First-principles data

PdCd4Au2 (P-4m2, no. 115)
functional: PET-MAD-S 1.6 (machine-learned potential)
Voigt–Reuss–Hill shear modulus: 18.70 GPa
Hill Young's modulus EH: 52.27 GPa
stiffness matrix element C11: 102.3 GPa
stiffness matrix element C12: 93.61 GPa
stiffness matrix element C13: 70.43 GPa
stiffness matrix element C33: 97.12 GPa